DFT results

Q: What does r2SCAN with HSE06 band edges give for the AlN (0001)/YIr interface (remark: this method failed its lab check)?
A: The electron barrier is 2.53 eV and the hole barrier is 3.07 eV.

Task: estimate the r2SCAN with HSE06 band edges result for the 4H-SiC (0001)/CaGe2 interface (remark: this method failed its lab check).
Answer: electron barrier 1.00 eV and hole barrier 2.14 eV

Q: What does r2SCAN with HSE06 band edges give for TiAl2 on c-BN(001) (remark: this method failed its lab check)?
A: The electron barrier is 2.80 eV and the hole barrier is 2.99 eV.

Task: estimate the r2SCAN+rVV10 with HSE06 band edges result for a TaRu (101) (P4/mmm)/Ba2ZrO4 (001) (I4/mmm) Schottky contact (remark: this method failed a lab check: a barrier's change between two metals on one substrate).
Answer: electron barrier 0.26 eV and hole barrier 4.35 eV

Q: What does r2SCAN give for Ge_Si substitutional impurity at the CoSi2(001)∥Si(001) interface, half-monolayer Co structure (incorporated dose: 1.69x10^14 at/cm2) (remark: an idealized interface; this method failed its lab check)?
A: The electron barrier is 0.58 eV and the hole barrier is 0.20 eV.

Task: estimate the r2SCAN+rVV10 with HSE06 band edges result for a Be (0001) (P63/mmc)/SrTiO3 (110) (Pm-3m) Schottky contact (remark: this method failed a lab check: a barrier's change between two metals on one substrate).
Answer: electron barrier 0.10 eV and hole barrier 3.24 eV

Q: What does r2SCAN with HSE06 band edges give for the AlGaSb2 (001)/IrSn interface (remark: this method failed its lab check)?
A: The electron barrier is 0.42 eV and the hole barrier is 0.43 eV.

Task: estimate the r2SCAN+rVV10 with HSE06 band edges result for a Pt3Ge (112) (I4/mcm)/Si3Ge (112) (P-4m2) [diamond structure (110)] Schottky contact (remark: this method failed a lab check: a barrier's change between two metals on one substrate).
Answer: electron barrier 0.37 eV and hole barrier 0.45 eV

Q: What does r2SCAN with HSE06 band edges give for α-FeSi2 on CdZnTe2(001) (remark: this method failed a lab check: a barrier's change between two contacts on one III–V crystal; this method failed a lab check: a barrier's change between two nitrides or other such compounds on Si or Ge)?
A: The electron barrier is 1.00 eV and the hole barrier is 0.48 eV.

Q: What does r2SCAN+rVV10 with HSE06 band edges give for P-3m1 Zr5Te6(11-20) on P21/m ZrS3(001) (remark: this method failed a lab check: a barrier's change between two metals on one substrate)?
A: The electron barrier is 0.17 eV and the hole barrier is 1.79 eV.

Q: What does r2SCAN with HSE06 band edges give for ReSi on Si(001), with segregated P (remark: this method failed its lab check)?
A: The electron barrier is 0.51 eV and the hole barrier is 0.61 eV.

Task: estimate the r2SCAN with HSE06 band edges result for the ZnSe (001)/PtSi interface (remark: this method failed a lab check: a barrier's change between two contacts on one III–V crystal; this method failed a lab check: a barrier's change between two nitrides or other such compounds on Si or Ge).
Answer: electron barrier 1.15 eV and hole barrier 1.14 eV

Q: What does r2SCAN with HSE06 band edges give for the CdSe (10-10)/Ca interface (remark: this method failed a lab check: a barrier's change between two contacts on one III–V crystal; this method failed a lab check: a barrier's change between two nitrides or other such compounds on Si or Ge)?
A: The electron barrier is -0.42 eV and the hole barrier is 1.84 eV.

Task: estimate the r2SCAN+rVV10 with HSE06 band edges result for a NbB (010) (Cmcm)/PtS (101) (P42/mmc) Schottky contact (remark: this method failed a lab check: a barrier's change between two metals on one substrate).
Answer: electron barrier 0.95 eV and hole barrier 0.62 eV

Q: What does r2SCAN+rVV10 with HSE06 band edges give for a Cd (10-10) contact to single-layer WSi2N4 (remark: this method failed a lab check: a barrier's change between two contacts, against spectra)?
A: The electron barrier is 0.958 eV and the hole barrier is 1.736 eV.

Q: What does r2SCAN give for Pt-for-Er substitution at the Er3Si5/Si interface, Er3Si5(0001) ∥ Si(111) (incorporated dose: 1.3x10^14 at/cm2) (remark: another sort of site lies lower; an idealized interface; this method failed its lab check)?
A: The electron barrier is 0.26 eV and the hole barrier is 0.52 eV.